- Ga-doped rutile TiO2 with 2 Ga replacing Ti and 1 O vacancy per 8 formula units, lowest arrangement found, (101) film clamped to the lattice of MoO2, space group P1: DFT (PBEsol) (remark: not checked against measurements; for one orientation of the dopants) E(strained) − E(stress-free) 71.0 meV per formula unit, mean of the two in-plane principal stresses (tension taken as positive) 8.5 GPa, in-plane misfit strain from the basal lattice constant (tensile positive) 5.48 %, film in-plane strain set through cell parameter c (positive in tension) -6.56 %
- monoclinic hafnia (P21/c), In–vacancy complex (In_Hf–V_O), charge 0, spin 1/2, on the O site with 3 Hf at a mean 2.08 Å, about C1 symmetry, nucleus: O with 4 Hf at 2.13 to 2.32 Å, 4.11 Å from the atom with the most spin: PBEsol on HSE06 geometries (remark: this charge is never the stable one) isotropic part of the ¹⁷O hyperfine tensor -12.8 MHz, electron–nuclear dipolar coupling constant T for ¹⁷O (A∥ = A_iso + 2T) -3.51 MHz, ¹⁷O nuclear quadrupole coupling e²Qq/h -0.89 MHz, net spin within the atom's Voronoi cell 0.053 electrons
- 2×2 Ga adatom structure of clean GaN(0001), reaction N2H4(g) → NH2* + NH2* (dissociative adsorption; NH2 goes to the Ga rest atom and NH2 to the Ga adatom) at an adatom and the nearest rest atom (bare Ga and bare Ga), 1.05 nm² cell: r²SCAN+rVV10 (remark: this method missed its lab check on barriers) transition-state energy relative to the adsorbed state 1.15 eV, ΔE‡ measured from the infinitely separated reactants -0.75 eV, backward reaction barrier 3.18 eV
- near-interface Ga dangling bond with three N back-bonds at Si3N4 on both polar faces of Al0.25Ga0.75N, 0.6 Å into the Al0.25Ga0.75N from interface 1, the metal face, (0001), of Al0.25Ga0.75N against Si3N4, total charge 0, reaction: Ga-H + HF → Ga-F + H2: r²SCAN+rVV10 (remark: one path at one site in one model; the bonds that change differ from those named; not checked against measurements) FS energy vs. lone neutral passivated center and HF(g) -0.84 eV, energy of the separated products relative to the separated reactants -1.54 eV
- P on S's site in free-standing monolayer WSSe (Janus 2H): rev-vdW-DF2 (remark: such values missed their lab check) charge-state transition level (+/0) referenced to the VBM -0.38 eV, donor ionization energy (+/0) 2.12 eV, (+1/0) transition level referenced to vacuum -6.01 eV, acceptor ionization energy (0/-) 0.56 eV, charge-state transition level (0/-) under the CBM 1.18 eV, (0/-1) transition level referenced to vacuum -5.08 eV
- 4H-SiC (P63mc), B on C's site next to interstitial H, 4H polytype, charge 0, on the C site with 4 Si at 1.89 Å: DFT (r2SCAN) (remark: such values missed their lab check) initial-state C 1s core-level shift (CLS) in binding energy vs. pristine bulk, mean over 4 atoms 2.7 Å from the defect centre 0.05 eV, initial-state C 1s core-level shift (CLS) in binding energy vs. pristine bulk, mean over 2 atoms 3.2 Å from the defect centre -0.07 eV, initial-state C 1s core-level shift (CLS) in binding energy vs. pristine bulk, mean over 3 atoms 3.5 Å from the defect centre -0.03 eV, initial-state C 1s core-level binding energy shift relative to the pristine crystal for an atom 3.6 Å from the defect center -0.02 eV
- interstitial C near the interface of SiO2 on the polar faces of 4H-SiC, 0.7 Å into the 4H-SiC from interface 2, the C face, (000-1), of 4H-SiC against SiO2, bonded to 1 C + 3 Si at charge +2, bonded to 1 C + 1 H + 2 Si at charge -2: TASK (remark: one site in one model; the defect moves or rebonds away from this site; its depth differs with its charge; the same calculation in HSE06 missed its lab check) effective correlation energy U_eff at charge state 0 1.36 eV, effective correlation energy U_eff at charge state -1 1.19 eV
- amorphous In-Ga-Zn-O (In:Ga:Zn = 5:1:6), In atom (neighbours O at 2.05, 2.11, 2.15, 2.18 and 2.40 Å; nearest metal In at 2.99 Å; 2.79 Å from the defect) at an O vacancy holding two H (charge +1; as two H on metals; the missing O was bonded to 2 In and 1 Ga; nearest metals Ga at 1.7 Å, In at 2.1 Å, Zn at 3.1 Å, In at 3.3 Å and Zn at 3.3 Å): HSE06 on r²SCAN geometries (remark: a learned potential made the glass; the structure isn't a minimum in HSE06; this method's Ga and In couplings were 30 to 70% too small in two measured radicals; the isotropic part lacks core polarization; this form is never the stable one in HSE06) isotropic part of the ¹¹⁵In hyperfine tensor -58.7 MHz, ¹¹⁵In HFCC (smallest-magnitude principal component) -56.6 MHz, principal hyperfine parameter Aii of ¹¹⁵In (second largest in magnitude) -57.8 MHz, strongest principal hyperfine coupling to the indium-115 nucleus -61.7 MHz
- Hf single atom + V_Se(top) + V_Se(bottom), nearest pair, in free-standing 1T-PtSe2 monolayer, where it lands, in a periodic sheet of 46 atoms: r²SCAN+rVV10 (remark: the spin state depends on the k-mesh) E_HOMO − E_vac (atom side) -5.29 eV, E_LUMO − E_vac (atom side) -4.89 eV
- monoclinic HfO2(001) on amorphous SiO2, O atom (bonded to 2 Si at 1.61 to 1.62 Å with an angle of 129°; 4.8 Å from the defect's centre; 6.1 Å into the amorphous SiO2 from the interface) at interstitial H (charge -1; 5.2 Å into the amorphous SiO2 from the interface) in a stack: PBEsol ΔSCF on HSE06 geometries (remark: atoms' shifts narrowly missed their lab check; one small model of the interface) EB(O 1s, with defect) − EB(O 1s, same atom without defect) -0.51 eV, O 1s ΔBE, initial-state part (with defect minus without, same atom) -0.50 eV, core-hole screening contribution to the O 1s shift with respect to the same atom in the absence of the defect -0.01 eV
- the gas-phase reaction Hf(CH3O)3Cp + SiH3NHSiH3 → Hf(N(SiH3)2)(CH3O)2Cp + CH3OH, second reactant: a molecular model of an imide bridge; surface modeled: silicon nitride: ωB97X-D3(BJ) entropy of reaction at 298 K and 1 bar -36.1 J/(mol K), ΣZPE(products) − ΣZPE(reactants) 2.1 kJ/mol
- 2H-WSe2 (P63/mmc), Cl on Se's site next to Cl on Se's site, 2H polytype, at the measured lattice, charge 0, atom: Cl with 3 W at 2.52 to 2.53 Å and 6 Se at 3.24 to 3.25 Å, part of the defect: PBEsol ΔSCF on r²SCAN geometries (remark: such values missed their lab check, which had only other elements) Cl 2p core-level binding energy shift relative to substitutional Cl on the Se site in charge state +1 -1.21 eV
- AlN (aluminum nitride) (P63mc), Y_Al at the PSF on the (11-20) plane, with a shift of 1/2[1-101], charge 0: PBEsol on r²SCAN geometries (remark: not checked against measurements) ΔE_seg (site adjacent to the fault plane, nearest position, negative = segregation favored) -0.489 eV
- decomposition of adsorbed CH3C(O)2CHC(CH3)O to adsorbed CH3C(CH)O and adsorbed CH3C(O)O on the Cu(111) surface: rev-vdW-DF2 (remark: this method missed its lab check) activation barrier relative to the adsorbed reactant 0.43 eV
- biaxially strained (−3.0%) clean Si(001)-(2×1), reaction Si2H6(g) → SiH3* + SiH3* (dissociative adsorption; the two halves go to facing atoms of two dimer rows) at whichever two nearby dimer atoms give the lowest path (bare Si and bare Si), 2.22 nm² cell: r²SCAN+rVV10 (remark: a state with two lone dangling bonds may have a lower, spin-polarized form) ΔE_ZPE of the product state, referenced to the separated reactants 0.06 eV
- isolated slab with 8 metal-atom layers built from bulk P42/nmc Hf0.5Zr0.5O2 in the (100) orientation, indexed on a 3.6 × 3.6 × 5.2 Å cell, Hf and Zr in alternate planes, with 3 × (O replaced by NH) on each face per 37 Å² cell: one-shot HSE06 on r²SCAN+rVV10 orbitals and geometries (remark: this method missed its lab check; it may have no barrier to the lower form; sensitive to the arrangement of H; only metastable; the k-mesh can miss a band edge) average bulk-referenced IP of the two surfaces 6.19 eV
- amorphous Al2O3 with 7.2 OH/nm², reaction [C4H12NSi]* + Ru(tmm)(CO)3 → [C4H12NSi]Ru(tmm)(CO)2* + CO (Ru(tmm)(CO)3 = tricarbonyl(trimethylenemethane)ruthenium) at a full inhibitor layer of bis(dimethylamino)dimethylsilane (bound by SiMe2(NMe2)2 + H* → SiC4H12N* + C2H7N; 1.8 per nm²), 1.11 nm² cell: rev-vdW-DF2//r²SCAN+rVV10 (remark: not checked against measurements; one patch of a glass that a learned potential made; the slab has a lower form) E(adsorbed products) − E(separated reactants) 1.02 eV, reaction energy from the separated reactants to the separated products 1.01 eV
- ZrIr (Cmcm), (001) top surface, current along [100], single crystal with fully diffuse surfaces: r²SCAN + a Boltzmann size-effect model (remark: not checked against measurements; its bulk resistivity comes from a calculation that missed its lab check) resistivity at 295 K for a film thickness of 5 nm 11.8 micro-ohm cm, resistivity at 295 K for a film thickness of 10 nm 9.84 micro-ohm cm, resistivity at 295 K for a film thickness of 20 nm 8.64 micro-ohm cm
- gaseous Ge(NH2)3, name: triamidogermanium: binary-encounter-Bethe (BEB) theory on Hartree-Fock orbitals with an ωB97M-V threshold (remark: not checked against measurements) Maxwellian electron-impact ionization rate coefficient at Te = 2 eV 5.4e-16 m³/s, Maxwellian electron-impact ionization rate coefficient at Te = 3 eV 3.2e-15 m³/s, Maxwellian electron-impact ionization rate coefficient at Te = 5 eV 1.7e-14 m³/s, Maxwellian electron-impact ionization rate coefficient at Te = 10 eV 8e-14 m³/s
- SiF2 on the Si-terminated (111) surface of NiSi2: detailed balance with unit sticking on optB88-vdW//rev-vdW-DF2 (remark: the same calculation in rev-vdW-DF2 missed its lab check on binding energies) log10 of the rate constant for desorption in s⁻¹ at 200 °C 2.3, log10 of the rate constant for desorption in s⁻¹ at 300 °C 4.8, log10 of the rate constant for desorption in s⁻¹ at 400 °C 6.5
- beta-silicon nitride, Ga dopant on a Si site (Ga_Si), charge 0, spin 1/2, about Cs symmetry, nucleus: N with 3 Si at 1.74 to 1.76 Å, 2.82 Å from the atom with the most spin, mean of 2 alike: DD-PBE0 on HSE06 geometries isotropic ¹⁴N hfcc 6.91 MHz, nitrogen-14 anisotropic hyperfine parameter (A∥ − a)/2 5.71 MHz, ¹⁴N nuclear quadrupole coupling constant -1.36 MHz, net spin within the atom's Voronoi cell 0.100 electrons
- MoF* dissociation into Mo* and F* on the Si-terminated (10-11) surface of hexagonal MoSi2: optB88-vdW//rev-vdW-DF2 (remark: the same calculation in rev-vdW-DF2 missed its lab check; the saddle has no imaginary mode on a rigid slab; an earlier saddle may be higher) activation barrier relative to the adsorbed reactant 1.03 eV
- ZrO2 with the monoclinic P21/c structure, Gd acceptors on 6.25% of the cation sublattice, O-site vacancies (1.56%) providing charge compensation, clamped to the polar phase's (001) plane at +2% biaxial strain, in its own lowest orientation, one quasi-random Zr30Gd2O63 cell: DFT (LDA) (remark: not checked against measurements) shortest cell edge in the pseudocubic setting 5.139 Å, intermediate pseudo-cubic cell parameter 5.143 Å, largest pseudocubic lattice parameter 5.320 Å
- reaction Mo((CH3)3CN)2Cl* → Mo((CH3)3CN)2* + Cl* on Mo(110): harmonic transition-state theory on optB88-vdW//rev-vdW-DF2 (remark: the same calculation in rev-vdW-DF2 missed its lab check on barriers; the barrier may be too low, as DFT didn't follow the whole path) log10(k1/s⁻¹), forward step, T = 200 °C 9.5, log10(k1/s⁻¹), forward step, T = 300 °C 10.0, log10(k1/s⁻¹), forward step, T = 400 °C 10.3